DFT results

Within optB88-vdW//rev-vdW-DF2, the reaction Hf(CH3O)* + H* → Hf* + CH3OH* on Si-terminated HfSi(210) (axes b < c < a) (remark: the same calculation in rev-vdW-DF2 missed its lab check; the saddle is only one stage's, and another may be higher; the barrier may be too low, as DFT didn't follow the whole path; DFT didn't follow the whole path) is found to have an Ea relative to separately adsorbed reactants of 2.39 eV.